Simulation summary

amorphous Al2O3 with 7.2 F per nm², surface Al atom (bonded to F and 3 O, and to F of the adsorbate; 3.5 Å below the adsorbate-free surface's top heavy atom) beside reacted MoF6 (turned into F6MoO (with O from the slab, on Al)), coverage 0.90 per nm² by PBEsol ΔSCF on r²SCAN+rVV10 geometries (remark: its lab check passed, but had no case like this; one small patch, and a learned potential made the glass; the surface is metastable, as it has a lower form; other products may be lower) => Al 2p3/2 chemical shift referenced to the substrate's own Al 2p3/2 line 0.26 eV
bare NiAl(110), surface Al atom (bonded to 6 Ni and 4 Al, and to Br of the adsorbate; 0.1 Å above the adsorbate-free surface's top heavy atom; one of 2 alike) beside reacted SiBr4 (split into Br3Si (on Al and Ni) and Br (on Al and Ni)), coverage 1.08 per nm² by PBEsol ΔSCF on r²SCAN+rVV10 geometries (remark: its lab check passed, but had no case like this; other products may be lower) => Al 2p3/2 chemical shift referenced to the substrate's own Al 2p3/2 line 0.34 eV
pristine RuAl (110) facet, surface Al atom (bonded to 6 Ru and 2 Al, and to F of the adsorbate; level with the adsorbate-free surface's top heavy atom; one of 2 alike) beside reacted MoF6 (split into F5Mo (on Al and Ru) and F (on Al and Ru)), coverage 1.00 per nm² by r²SCAN ΔSCF on r²SCAN+rVV10 geometries (remark: its lab check passed, but had no case like this; other products may be lower) => Al 2p3/2 chemical shift referenced to the substrate's own Al 2p3/2 line 0.76 eV, initial-state contribution to the substrate-referenced aluminum 2p3/2 binding-energy shift 0.80 eV, final-state component of the Al 2p3/2 CLS (referenced to the substrate line) -0.04 eV